{"formula": "BaAu4Bi2", "sg": "R-3m", "case": "-1% biaxial strain in the (0001) plane", "xc": "PBE", "lattice constant a [Å]": 4.881, "lattice constant c [Å]": 28.39, "density [g/cm³]": 11.42, "mean distance to the nearest neighbour [Å]": 2.963, "shortest distance from Bi to its first shell of neighbours [Å]": 2.864, "longest distance from Bi to its first shell of neighbours [Å]": 3.033}
{"formula": "SnSi3CGe3", "sg": "Pmm2", "xc": "r²SCAN", "lattice constant a [Å]": 3.759, "lattice constant b [Å]": 7.710, "lattice constant c [Å]": 5.349, "density [g/cm³]": 4.638, "mean distance to the nearest neighbour [Å]": 2.218, "shortest distance from Sn to its first shell of neighbours [Å]": 2.541}
{"formula": "HfVSe4", "sg": "P21/c", "xc": "r²SCAN", "net magnetic moment [μB per atom]": 0.18}
{"formula": "InGaY2N4", "sg": "P-42m", "xc": "PBE+D2", "theoretical band gap [eV]": 0.47}